- WMoSe4, sheet: WC (remark: doubtful: the gap is so narrow that the bands may be crossed or inverted) calculated min. direct gap 0.088 eV
- In4GaP5 (R3m): HSE06 calculated Eg 1.35 eV; vs expt.: Ga0.2In0.8P (alloy, F-43m): band gap = 1.54 eV (single crystal, 300 K, direct, absorption)